Calculated properties

Compound	Case	Theory	Mayer bond order for the extra I-I bond linking the two reactants	q<sub>Hirshfeld</sub> (first reactant fragment) [e]	Fragment spin population of reactant 1
product complex for the gas-phase protonolysis reaction PtF<sub>5</sub>I + HI → PtF<sub>4</sub>I<sub>2</sub> + HF	multiplicity = 3	ωB97X-D3(BJ)	0.18	-0.48	1.14